Formula, Space group, System, Method, Result
Cu3W4, "P6/mmm, No. 191", -, PET-MAD-S 1.6 (machine-learned potential), min. optical phonon freq. at Γ (imag. as negative) -26.07 cm-1
CuPtTi, "P63/mmc, No. 194", -, PET-OMAD-S (machine-learned potential), min. optical phonon freq. at Γ (imag. as negative) -105.8 cm-1
Te2TlY, "R-3m, No. 166", -, r2SCAN, min. optical phonon freq. at Γ (imag. as negative) 42.08 cm-1; mean high-frequency relative permittivity 8.626; long-wavelength index of refraction (isotropic average) 2.937
Al2CFHf4, "P-3m1, No. 164", -, PET-MAD-S 1.6 (machine-learned potential), min. optical phonon freq. at Γ (imag. as negative) 51.61 cm-1
Br3ClCs2Hg, "Cm, No. 8", -, MACE-MPA-0 (machine-learned potential), min. optical phonon freq. at Γ (imag. as negative) -30.76 cm-1
WMo8, I4/mmm, +1.2% biaxial strain in the (100) plane, r2SCAN, min. optical phonon freq. at Γ (imag. as negative) 120.8 cm-1
Sc2PBi, P63/mmc, at 1 GPa, MACE-MPA-0 (machine-learned potential), min. optical phonon freq. at Γ (imag. as negative) 56.16 cm-1
Au3Ag2In, P-6m2, +2.25% shear strain between [11-20] and [0001], PET-OMAD-S (machine-learned potential), min. optical phonon freq. at Γ (imag. as negative) 33.76 cm-1
Hf2TiSe3Te3, P3m1, -, rVV10, min. optical phonon freq. at Γ (imag. as negative) 18.14 cm-1
Cl6Rb3Y, "R-3, No. 148", on the lattice of Rb3LaCl6, HISS, min. optical phonon freq. at Γ (imag. as negative) 48.52 cm-1
BiCd2O6Y, "R3, No. 146", -, PBEsol, min. optical phonon freq. at Γ (imag. as negative) 89.39 cm-1
O6PbSc2Zr, "R3, No. 146", -, r2SCAN, min. optical phonon freq. at Γ (imag. as negative) 85.69 cm-1; mean high-frequency relative permittivity 5.057; long-wavelength index of refraction (isotropic average) 2.249; signed birefringence (nε − nω) -0.065